{"formula": "the gas-phase ion-pair formation e⁻ + RhMeCl2 → RhCl2⁻ + CH3⁺ + e⁻", "xc": "CCSD(T)//ωB97X-D3(BJ)", "remark": "not checked against measurements; a ground state's spin is unsure", "thermodynamic threshold energy at 0 K [eV]": 8.48}
{"formula": "MoSi2", "sg": "I4/mmm", "case": "randomly placed B atoms on Si sites, 3.2 per 100 lattice sites, or 5% of the Si sites", "xc": "r²SCAN on PBEsol geometries", "g(EF), electronic density of states per atom at the Fermi level [states/(eV atom)]": 0.12}
{"formula": "amorphous multicomponent oxide with In, Ga and Zn cations in a mole ratio of 1:3:2", "case": "In atom (bonded to 5 O; to 6 O without the defect; 2.40 Å from the defect) at an O vacancy (charge +2; the missing O was bonded to 1 In, 1 Ga and 1 Zn; nearest metals In at 2.4 Å, Zn at 2.4 Å, Ga at 3.2 Å, Ga at 3.3 Å and In at 3.4 Å)", "xc": "LAK on r²SCAN geometries", "remark": "such values missed their lab check, which had only other elements; a learned potential made the glass; includes a lasting rearrangement of the glass", "¹¹⁵In quadrupolar coupling constant C_Q [MHz]": -148}
{"formula": "PH3 on the (111) face of fluorinated bixbyite In2O3 with 3.4 bridging F/nm²", "case": "undissociated, 0.56 molecules/nm²", "xc": "rev-vdW-DF2//r²SCAN+rVV10", "remark": "not checked against measurements", "adsorbate binding energy Eb (more negative = stronger binding) [eV]": -0.73}
{"formula": "Ge(100)-(2×1) with 0.5 ML OH and 0.5 ML H (one of each on every dimer, OH all on one side of the row)", "case": "band of the Ge-O stretch of OH bonded to Ge (one mode per cell) at the reacting site after the step O-H* + Hf(NEtMe)4 → O-Hf(NEtMe)3* + HNEtMe, 1.3 nm² supercell", "xc": "PBEsol", "remark": "the product may have lower forms", "⟨d⟩ of the stretching bonds [Å]": 1.791}
{"formula": "near-interfacial Si DB (back bonds to 2 O and 1 Si) in the SiO2/Si0.75Ge0.25(110) structure with Si0.75Ge0.25 constrained in-plane to the Si lattice", "case": "1.4 Å into the amorphous SiO2 from interface 1, total charge +1, reaction: Si-H + H on an anion → bare Si + H2", "xc": "r²SCAN + transition-state theory with a kT/h prefactor", "remark": "one path at one site in one model; the same calculation in HSE06 missed its lab check", "log10 kf (kf in s⁻¹, ZPE-corrected) at 125 °C": 10.6, "log10 kf (kf in s⁻¹, ZPE-corrected) at 400 °C": 11.8, "log10 kr (s⁻¹, ZPE-corrected, T = 125 °C)": 9.2, "log10 kr (s⁻¹, ZPE-corrected, T = 400 °C)": 11.0}
{"formula": "a vacancy of O at the 180° domain wall on (010) in polar orthorhombic (Pca21) HfO2", "case": "with the tetragonal pattern kept and the polar layers in register, charge +2, defect at (0.25, 0.75, 0.25) of the non-polar parent's cell, 3-fold O site, one defect per 53 Å² of wall, wall moving with oxygen staying in its cation tetrahedron", "xc": "r²SCAN on r²SCAN+rVV10 geometries", "remark": "not checked against measurements", "intrinsic domain-wall motion barrier (no defect) for the same wall area [eV]": 0.282}
{"formula": "β-Si3N4", "sg": "P63/m", "case": "C on Si's site, charge -2, C relaxed off the site, no free-carrier scattering, 1e20 defects/cm³", "xc": "HSE06 (partly with r²SCAN force constants) + T-matrix and Boltzmann transport", "remark": "the same calculation in r2SCAN missed its lab check on dopants that give free carriers; the defect's scattering is probably a little low; this method makes the pure crystal's conductivity far too high", "average inverse relaxation time for phonon-defect scattering at 2 THz [ns⁻¹]": 0.45, "average inverse relaxation time for phonon-defect scattering at 3 THz [ns⁻¹]": 3.4, "average inverse relaxation time for phonon-defect scattering at 4 THz [ns⁻¹]": 7.7, "average inverse relaxation time for phonon-defect scattering at 6 THz [ns⁻¹]": 100, "average inverse relaxation time for phonon-defect scattering at 8 THz [ns⁻¹]": 120, "average inverse relaxation time for phonon-defect scattering at 12 THz [ns⁻¹]": 130}
{"formula": "Al,Ga-codoped polar orthorhombic (Pca2_1) ZrO2 with Al on 6.25% and Ga on 6.25% of the cation sites and compensating vacancies on 3.12% of the O sites", "case": "stress-free, Zr28Al2Ga2O62 SQS supercell, one configuration", "xc": "LDA", "remark": "not checked against measurements; the polar phase is strongly distorted", "orientationally averaged ε∞": 5.24}
{"formula": "TaC", "sg": "Fm-3m", "case": "randomly distributed Ta vacancies, Ta-site fraction 6%, overall site fraction 2.9/100", "xc": "PBEsol", "g(EF), electronic density of states per atom at the Fermi level [states/(eV atom)]": 0.27}
{"formula": "CH3CCH3(a) → CH3CCH2(a) + H(a) on the Si-terminated (111) face of NiSi2", "xc": "rev-vdW-DF2", "remark": "not checked against measurements", "ΔrE for separately adsorbed species [eV]": -0.24}
{"formula": "Si-site vacancy at the Rh/Si-terminated (100) facet of RhSi (B20)", "case": "lowest-energy termination, no surface reconstruction", "xc": "PBEsol + transition-state theory with r²SCAN vibrations", "remark": "the same calculation in r2SCAN missed its lab check on pure metals' adatoms", "decimal logarithm of the defect diffusivity D_def in cm²/s at 300 °C for the slower of two mutually perpendicular directions in the surface plane": -17.5, "log10 of the surface mass-transfer diffusivity δD in cm³/s at 100 °C along the slower-diffusing of two orthogonal surface axes of a stoichiometric crystal": -47.0, "log10 of the surface mass-transfer diffusivity δD in cm³/s at 300 °C along the slower-diffusing of two orthogonal surface axes of a stoichiometric crystal": -34.0, "log10 of the surface mass-transfer diffusivity δD in cm³/s at 400 °C along the slower-diffusing of two orthogonal surface axes of a stoichiometric crystal": -30.4}
{"formula": "wurtzite AlN with Sc on 8.33% of the cation sites", "case": "(0001) film at -3% biaxial strain, one quasi-random Al44Sc4N48 cell, single domain", "xc": "LDA", "remark": "not checked against measurements", "piezoelectric tensor component e33 [C m⁻²]": 1.22, "piezoelectric tensor component e31 [C m⁻²]": -0.82, "piezoelectric tensor component e15 [C m⁻²]": -0.57, "effective thin-film piezoelectric coefficient e31,f [C m⁻²]": -1.21}
{"formula": "•Si≡Si3 defect near the HfSiO4/Si(001) interface", "case": "0.5 Å into the Si from interface 2, the lower (001) face of Si against HfSiO4, total charge 0, reaction: Si-H → bare Si + H in a nearby bond", "xc": "RPBE", "remark": "one path at one site in one model; the same calculation in HSE06 missed its lab check", "Ea,fwd [eV]": 2.26, "reverse activation energy [eV]": 0.49, "total-energy change from initial to final state [eV]": 1.77}
{"formula": "bare (110)-oriented molybdenum surface", "case": "surface Mo atom (bonded to 10 Mo, and to Cl and Al of the adsorbate; 0.1 Å above the adsorbate-free surface's top heavy atom; one of 2 alike) beside reacted AlCl3 (split into AlCl (on Mo) and 2 × Cl (on Mo)), adsorbate coverage of 0.89 per nm²", "xc": "r²SCAN ΔSCF on r²SCAN+rVV10 geometries", "remark": "its lab check passed, but had no case like this; other products may be lower", "EB(Mo 3d5/2) (EF = 0, calibrated to one experimental line) [eV]": 227.68, "ΔEB(Mo 3d5/2) relative to the substrate line [eV]": -0.22, "initial-state component of the Mo 3d5/2 binding energy shift with respect to the substrate line [eV]": -0.11, "final-state (screening) contribution to the Mo 3d5/2 binding energy shift from the substrate line [eV]": -0.11}
{"formula": "initially bare Cu(111), then modified (added F: 1.5 per nm²)", "case": "recoil ejection of CuF from the surface, kick along the outward normal to the group CuF as a whole with ligands that it shared with its neighbours, which has 9 Cu-Cu and 2 F-Cu bonds to the surface and whose Cu lies 1.40 Å below the highest atom, 0.66 nm² cell at 0 K", "xc": "r²SCAN+rVV10 on r²SCAN geometries", "remark": "the same calculation in r2SCAN missed its lab check on differences between elements' cohesive energies", "frozen-geometry removal energy E_rem of neutral CuF [eV]": 5.56}
{"formula": "bare MgO(100)", "case": "etch step COF2(g) → COF (on 1 Mg and 1 O) + F (on 2 Mg) (COF2 breaking its C-F bond), 1.41 nm² cell", "xc": "r²SCAN+rVV10", "remark": "the saddle covers only a later part of the step; the saddle may be that of another motion; charges from the smooth valence density", "Bader charge on the reacting Mg in the TS [e]": 1.69, "Bader charge on the reacting O in the TS [e]": -1.42, "Bader charge on the reacting C in the TS [e]": 2.37, "Bader charge on the reacting F in the TS [e]": -0.89}
{"formula": "transition state of the gas-phase ligand exchange TaCl5 + Al(N(CH3)2)3 → Ta(N(CH3)2)Cl4 + Al(N(CH3)2)2Cl", "case": "singlet pathway, elementary step 2 of 2", "xc": "ωB97X-D3(BJ)", "imaginary frequency ν‡ (absolute value) [cm^-1]": 116, "Cl–Al bond length (additional bond between the reactants) [Å]": 2.52, "Cl–Al Mayer BO (additional inter-reactant bond)": 0.40, "sum of Hirshfeld charges on the atoms of the first reactant [e]": 0.08}
{"formula": "self-localized holes in the peroxide configuration (q = +2) in an amorphous In-Ga-O network with 3 In to every 1 Ga", "case": "charge +2, as a peroxide ion, with O bonded to Ga at 1.88 Å, In at 2.22 Å, and O bonded to In at 2.26 Å, In at 2.29 Å", "xc": "r2SCAN", "remark": "a learned potential made the glass", "oxygen–oxygen bond length [Å]": 1.472, "highest harmonic wavenumber of the defect with the host atoms frozen [cm^-1]": 889, "average partial charge of that oxygen from Bader analysis [e]": -0.69}
{"formula": "gaseous SiF3(OiPr)", "case": "name: trifluoro(isopropoxy)silane", "xc": "PBE0-D3(BJ)//ωB97X-D3(BJ)", "remark": "not checked against measurements; the ion is at best metastable", "anion VDE [eV]": 2.01}
{"formula": "second saddle point along the reaction coordinate for Mo–O cleavage by H2PO4⁻ in water (MoO3 modeled as a MoO2(OH)-OMoO2OH cluster)", "case": "3 further explicit waters, etchant at 1 mol/L, a path on which the metal first binds the new group; at this point: Mo-O breaks", "xc": "ωB97M-V/SMD//B3LYP-D4", "remark": "the vibrations don't confirm a saddle", "IAO net charge q(Mo) of the central atom [e]": 1.95, "net atomic charge of the leaving O from IAO population analysis [e]": -0.77}
{"formula": "Al-doped, O-deficient Pca2_1 HfO2 with Al on 6.25% of cation sites and O vacancies on 1.56% (charge-compensating) plus 1.56% (uncompensated) of the O sites", "case": "stress-free, Hf30Al2O62 SQS supercell, one configuration", "xc": "r²SCAN+rVV10", "Al effective coordination number": 5.1, "d_mean(Al), bond length [Å]": 1.906, "Hf effective coordination number": 6.5, "d_mean(Hf), bond length [Å]": 2.124, "O effective coordination number": 3.3, "d_mean(O), bond length [Å]": 2.107}
{"formula": "CH3NC(CH3)NC adsorbed on the Co/Si termination of CoSi(100)", "xc": "optB88-vdW//rev-vdW-DF2", "remark": "the same calculation in rev-vdW-DF2 missed its lab check", "reaction energy to form it from the gases CH4, NH3 and H2 [eV]": 4.38}
{"formula": "WC", "sg": "P-6m2", "case": "random distribution of Cl on the C sublattice, C-site fraction 24%, overall site fraction 11.8/100", "xc": "r²SCAN on PBEsol geometries", "estimated relative weight of W states in the Fermi-level PDOS [%]": 93, "estimated relative weight of C states in the Fermi-level PDOS [%]": 4, "estimated relative weight of Cl states in the Fermi-level PDOS [%]": 3}